{"compound": "rhombohedral Fr2GeH6", "space_group": "R3m, rhombohedral", "method": "r²SCAN", "density [g/cc]": 4.34, "formation energy with respect to competing phases [meV per atom]": 16}
{"compound": "tetragonal MgIn2Ga", "space_group": "P4/nmm, tetragonal", "method": "GGA-PBE", "density [g/cc]": 5.68, "formation energy with respect to competing phases [meV per atom]": 28, "cohesive energy (E_coh) [eV/atom]": 2.23, "Fermi-level density of states [per eV per atom]": 0.43}
{"compound": "monoclinic Cs4HgCrCl8", "space_group": "C2/m, monoclinic", "method": "r2SCAN+U", "density [g/cc]": 3.76, "formation energy with respect to competing phases [meV per atom]": 31}
{"compound": "triclinic Cs3Ni2AsO2(AsO4)2", "space_group": "P1, triclinic", "method": "r2SCAN+U", "density [g/cc]": 4.51, "formation energy with respect to competing phases [meV per atom]": 9}
{"compound": "double perovskite Ba2SmIrO6", "method": "GGA-PBE", "density [g/cc]": 7.67, "formation energy with respect to competing phases [meV per atom]": -47, "Fermi-level density of states [per eV per atom]": 0.30}
{"compound": "rhombohedral BaHf(BO3)2", "space_group": "R-3m, rhombohedral", "method": "GGA-PBE", "density [g/cc]": 5.37, "formation energy with respect to competing phases [meV per atom]": 12, "cohesive energy (E_coh) [eV/atom]": 6.90}
{"compound": "orthorhombic EuIBr", "space_group": "Pnma, orthorhombic", "method": "GGA-PBE", "density [g/cc]": 5.97, "formation energy with respect to competing phases [meV per atom]": 30, "cohesive energy (E_coh) [eV/atom]": 3.36}
{"compound": "orthorhombic EuAuIn2", "space_group": "Cmcm, orthorhombic", "method": "GGA-PBE", "density [g/cc]": 9.55, "formation energy with respect to competing phases [meV per atom]": -7, "cohesive energy (E_coh) [eV/atom]": 2.96, "Fermi-level density of states [per eV per atom]": 0.61}
{"compound": "orthorhombic PdI2Br2", "space_group": "Cmmm, orthorhombic", "method": "rev-vdW-DF2", "density [g/cc]": 5.58, "Fermi-level density of states [per eV per atom]": 0.80}
{"compound": "triclinic CuAlP2Se6", "space_group": "P1, triclinic", "method": "r2SCAN+rVV10", "density [g/cc]": 4.48, "formation energy with respect to competing phases [meV per atom]": -17, "cohesive energy (E_coh) [eV/atom]": 3.48}
{"compound": "ScFeSi", "space_group": "Pnma", "system": "no spin", "method": "r²SCAN", "density [g/cc]": 4.93, "cohesive energy (E_coh) [eV/atom]": 4.97, "Fermi-level density of states [per eV per atom]": 1.124}
{"compound": "NaBeN", "space_group": "Cmce", "method": "r2SCAN+rVV10", "density [g/cc]": 2.39, "formation energy with respect to competing phases [meV per atom]": -42, "cohesive energy (E_coh) [eV/atom]": 4.05}
{"compound": "Mg3Fe3O8", "space_group": "C2/m", "method": "r2SCAN+U", "density [g/cc]": 4.08, "formation energy with respect to competing phases [meV per atom]": 52, "Fermi-level density of states [per eV per atom]": 0.22}
{"compound": "cubic Cu4TiS4", "space_group": "P-43m, cubic", "method": "r2SCAN+rVV10", "density [g/cc]": 4.68, "formation energy with respect to competing phases [meV per atom]": 8, "cohesive energy (E_coh) [eV/atom]": 4.46}
{"compound": "orthorhombic CoFeO(PO4)", "space_group": "Pnma, orthorhombic", "method": "r2SCAN+U", "density [g/cc]": 4.27, "formation energy with respect to competing phases [meV per atom]": -10}
{"compound": "monoclinic Rb3FeO3", "space_group": "C2/m, monoclinic", "method": "r2SCAN+rVV10", "density [g/cc]": 4.37, "formation energy with respect to competing phases [meV per atom]": -1, "cohesive energy (E_coh) [eV/atom]": 3.90}
{"compound": "tetragonal PbSiAs2", "space_group": "I-42d, tetragonal", "method": "r2SCAN+rVV10", "density [g/cc]": 6.49, "cohesive energy (E_coh) [eV/atom]": 3.52}
{"compound": "BaMgF4", "space_group": "Cmc21", "method": "r²SCAN", "density [g/cc]": 4.54, "formation energy with respect to competing phases [meV per atom]": 4, "cohesive energy (E_coh) [eV/atom]": 5.23, "expt.": "density 4.5 g/cm³"}
{"compound": "orthorhombic BeSiO3", "space_group": "Ibam, orthorhombic", "method": "r²SCAN", "density [g/cc]": 2.47, "cohesive energy (E_coh) [eV/atom]": 6.34}
{"compound": "orthorhombic Ba2La2Mn4O11", "space_group": "Cmmm, orthorhombic", "method": "r²SCAN", "density [g/cc]": 6.46, "cohesive energy (E_coh) [eV/atom]": 5.78}
{"compound": "B2 LuIr", "method": "GGA-PBE", "density [g/cc]": 16.08, "formation energy with respect to competing phases [meV per atom]": -74, "cohesive energy (E_coh) [eV/atom]": 6.64, "Fermi-level density of states [per eV per atom]": 0.36}
{"compound": "monoclinic Mg5Cd4Bi6", "space_group": "C2/m, monoclinic", "method": "r²SCAN", "density [g/cc]": 6.77, "formation energy with respect to competing phases [meV per atom]": 63, "cohesive energy (E_coh) [eV/atom]": 1.89, "Fermi-level density of states [per eV per atom]": 0.08}
{"compound": "monoclinic BaBeSi2O6", "space_group": "P21, monoclinic", "method": "r²SCAN", "density [g/cc]": 4.07, "cohesive energy (E_coh) [eV/atom]": 6.36}
{"compound": "trigonal thallium(I) molybdate", "method": "r²SCAN", "density [g/cc]": 6.83, "formation energy with respect to competing phases [meV per atom]": 9, "cohesive energy (E_coh) [eV/atom]": 4.69}
{"compound": "rhombohedral potassium bromate", "space_group": "R3m, rhombohedral", "method": "r²SCAN", "density [g/cc]": 3.28, "formation energy with respect to competing phases [meV per atom]": 145, "cohesive energy (E_coh) [eV/atom]": 2.81, "expt.": "density 3.27 g/cm³"}
{"compound": "Cs10Fe2O3Te5", "space_group": "P-3m1", "method": "r2SCAN+rVV10", "density [g/cc]": 4.02, "formation energy with respect to competing phases [meV per atom]": 36, "cohesive energy (E_coh) [eV/atom]": 3.28}
{"compound": "NaCl", "space_group": "P42/mnm", "method": "GGA-PBE", "density [g/cc]": 1.52, "formation energy with respect to competing phases [meV per atom]": 66, "cohesive energy (E_coh) [eV/atom]": 3.04, "expt.": "NaCl (NaCl structure, Fm-3m): cohesive energy 3.31 eV per atom; NaCl (phase not stated): density 2.22 g/cm³ (single crystal, 4 K)"}
{"compound": "PdPoF4", "space_group": "I4/mcm", "system": "no spin", "method": "r2SCAN+rVV10", "density [g/cc]": 7.16, "cohesive energy (E_coh) [eV/atom]": 3.22, "Fermi-level density of states [per eV per atom]": 0.887}
{"compound": "NbIrGa", "space_group": "F-43m", "method": "GGA-PBE", "density [g/cc]": 10.67, "formation energy with respect to competing phases [meV per atom]": 73, "cohesive energy (E_coh) [eV/atom]": 6.06, "Fermi-level density of states [per eV per atom]": 1.53}
{"compound": "tetragonal La2MnAlO6", "space_group": "I4/m, tetragonal", "method": "GGA-PBE", "density [g/cc]": 6.47, "formation energy with respect to competing phases [meV per atom]": 44, "cohesive energy (E_coh) [eV/atom]": 6.35}
{"compound": "NiAs-type lanthanum monoiodide", "method": "r2SCAN+rVV10", "density [g/cc]": 6.73, "cohesive energy (E_coh) [eV/atom]": 4.13}
{"compound": "cubic LuCo4Cd", "space_group": "F-43m, cubic", "method": "r²SCAN", "density [g/cc]": 10.20, "formation energy with respect to competing phases [meV per atom]": 57, "cohesive energy (E_coh) [eV/atom]": 4.14, "Fermi-level density of states [per eV per atom]": 0.97}